compound	symmetry	method	remark	result
Tl6TeO12	R-3	r²SCAN	may be too low, without LO-TO splitting	phonon cut-off frequency ν_max 695 cm^-1
Hf2Ru3Sb2	R3m	r²SCAN	-	phonon cut-off frequency ν_max 260 cm^-1; frequency of the highest longitudinal optical (LO) mode at the Γ point 260 cm^-1; average phonon wavenumber 161 cm^-1; Debye temperature from the mean phonon frequency 309 K; widest phononic band gap 0 cm^-1; energy of zero-point lattice vibrations 30.0 meV atom⁻¹